Computed values

Calculations on HfO2 with an O vacancy on a threefold site next to Ti and Sr (Δμ(O) = −2 eV) with r2SCAN (Freysoldt) yield an effective U of 0.655 eV and an E_bind of 2.89 eV.